HSE06 run on Ga_Si substitutional impurity at the CoSi2(111)∥Si(111) interface, type-A orientation, 1.95×10¹⁴ per cm² (remark: the contact is strongly strained; an idealized interface; the same calculation in r2SCAN failed its lab check) finished: E(Si site, interior of Si) − E(main interface site) = 0.85 eV, site energy when replacing a host atom in the third silicon atomic layer, with the main interface site taken as zero = 0.39 eV, energy for Si-site substitution in the second atomic layer of Si with respect to the main interfacial site = 0.00 eV, ΔE vs. main interface site (Si site, atomic layer 1 of Si) = 0.02 eV, dopant energy on the Si sublattice deep inside CoSi2, relative to the primary interface site = 0.60 eV
r2SCAN+rVV10 run on AlN(11-20) (P63mc) on top of Ta(100) (Im-3m) (remark: an idealized interface; this method failed its lab check) finished: reciprocal of the frozen-ion interface capacitance per unit area = -1.2 m²/F, frozen-ion interfacial contribution to the equivalent oxide thickness = -0.4 angstrom
HSE06 with spin–orbit coupling run on AlSb0.375P0.625/Al0.375In0.625P heterojunction, (001) orientation, at the in-plane lattice constant of In0.125Al0.875As finished: barrier height for electrons going from AlSb0.375P0.625 to Al0.375In0.625P = 0.285 eV, barrier height for holes going from AlSb0.375P0.625 to Al0.375In0.625P = 0.563 eV, calculated energy gap of AlSb0.375P0.625 = 1.397 eV, calculated energy gap of Al0.375In0.625P = 2.245 eV
r2SCAN+rVV10 with HSE06 band edges run on W2C(010) (Pbcn) deposited on BeO(10-10) (P63mc) (remark: this method failed a lab check: a barrier's change between two metals on one substrate) finished: n-type Schottky barrier height = 5.26 eV, p-type Schottky barrier height = 4.33 eV
r2SCAN+rVV10 with HSE06 band edges run on TiAl(001) (P4/mmm) deposited on Cu2ZnSiTe4(001) (I-42m) (remark: this method failed a lab check: a barrier's change between two metals on one substrate) finished: n-type Schottky barrier height = 0.59 eV, p-type Schottky barrier height = 0.28 eV
r2SCAN+rVV10 run on FeNi3(100) (Pm-3m) on top of ScB2(11-20) (P6/mmm) finished: interfacial work of separation = 4.38 J m⁻², minimum atom–atom distance between film and substrate = 2.07 angstrom, contact potential difference V_CPD = 0.94 eV
r2SCAN+rVV10 run on Sc(0001)/Hf-terminated HfB2(0001) interface finished: interfacial work of separation = 3.62 J m⁻², W_ad (capped at 2γ_metal) = 3.00 J m⁻², angle of contact = 0 degrees, interfacial distance = 2.76 angstrom
r2SCAN run on O as an interstitial at the interface of TiGe2(010) on Ge(001), 1.24×10¹⁴ per cm² (remark: another sort of site lies lower; the contact is strongly strained; an idealized interface; this method failed its lab check) finished: relative energy of an interstitial in bulk germanium (main interface site as zero) = 2.18 eV, total energy with the impurity replacing Ge in the first atomic layer of TiGe2 minus that with it at the main interface site = -0.56 eV, E(interstitial at interface) − E(main interface site) = 0.00 eV, relative energy of an interstitial in the bulk of TiGe2 (main interface site as zero) = 1.91 eV
r2SCAN+rVV10 run on BP(110) (F-43m) on top of SnSe(100) (Pnma) finished: interfacial work of separation = 0.74 J m⁻², minimum atom–atom distance between film and substrate = 2.07 angstrom, interfacial dipole = 0.99 eV
HSE06 run on Zr segregated on the Ti site at the C49-TiSi2(021)/Si(110) contact interface, 1.19×10¹⁴ per cm² (remark: an idealized interface; the same calculation in r2SCAN failed its lab check) finished: change in n-type Schottky barrier height (doped − undoped) = -0.04 eV
r2SCAN+rVV10 with HSE06 band edges run on Ta2C(10-10) (P-3m1) deposited on CaO(100) (Fm-3m) (remark: this method failed a lab check: a barrier's change between two metals on one substrate) finished: n-type Schottky barrier height = 0.65 eV, p-type Schottky barrier height = 4.67 eV
r2SCAN with HSE06 band edges run on Y3Si5 on Si(001), with segregated W (remark: this method failed its lab check) finished: n-type Schottky barrier height = 0.47 eV, p-type Schottky barrier height = 0.65 eV
r2SCAN+rVV10 run on F-43m AlAs(110) on P-4m2 Ga2AsP(112) [zincblende (110)], fit 2 finished: interfacial work of separation = 1.94 J m⁻², d_min across the interface = 2.37 angstrom, interfacial dipole = -0.11 eV
r2SCAN with HSE06 band edges run on ScGa deposited on GaSb(110) (remark: this method failed its lab check) finished: n-type Schottky barrier height = 0.28 eV, p-type Schottky barrier height = 0.26 eV
r2SCAN with HSE06 band edges run on Sc3Si5 deposited on diamond(001) (remark: this method failed its lab check) finished: n-type Schottky barrier height = 4.29 eV, p-type Schottky barrier height = 1.00 eV
r2SCAN+rVV10 run on Pm-3m SrMg(110) on Ia-3 Y2O3(110) (remark: this method failed a lab check: work of separation) finished: interfacial work of separation = 1.13 J m⁻²
r2SCAN+rVV10 with HSE06 band edges run on ZrB2(10-11) (P6/mmm) deposited on ZnSe2(110) (Pa-3) (remark: this method failed a lab check: a barrier's change between two metals on one substrate) finished: n-type Schottky barrier height = 1.12 eV, p-type Schottky barrier height = 0.53 eV
r2SCAN run on crystalline Ru3Zr/a-Al2O3 stack, with 7 interfacial O atoms per nm² (remark: a learned potential made the glass; this method failed its lab check) finished: EWF = 4.747 eV
r2SCAN+rVV10 run on Fm-3m TaN(100) on P-4m2 HgCdTe2(001) [zincblende (100)] (remark: this method failed a lab check: work of separation) finished: interfacial work of separation = 0.86 J m⁻²
r2SCAN+rVV10 with HSE06 band edges run on monolayer α-In2Se3 (octahedral In down) on Pd(100) (remark: the sheet didn't stay whole; this method failed a lab check: a barrier's change between two contacts, against spectra) finished: n-type Schottky barrier height = -0.123 eV, p-type Schottky barrier height = 1.661 eV
r2SCAN+rVV10 with HSE06 band edges run on La2O2Te(101) (I4/mmm)/GdVO4(100) (I41/amd) interface (remark: 4f levels left out) finished: barrier height for holes going from La2O2Te to GdVO4 = 3.75 eV, barrier height for electrons going from GdVO4 to La2O2Te = 1.91 eV
r2SCAN+rVV10 with HSE06 band edges run on GeTe(11-20) (R3m)/SrHfO3(010) (Pnma) interface finished: barrier height for holes going from GeTe to SrHfO3 = 3.30 eV, barrier height for electrons going from SrHfO3 to GeTe = -1.74 eV
r2SCAN run on LaCu2 deposited on GaN(10-10) finished: γ_int = 0.22 J m⁻²
r2SCAN+rVV10 with HSE06 band edges run on ScB12(100) (Fm-3m) deposited on AlGa3N4(010) (Cm) [wurtzite (11-20)] (remark: this method failed a lab check: a barrier's change between two metals on one substrate) finished: n-type Schottky barrier height = 1.40 eV, p-type Schottky barrier height = 2.33 eV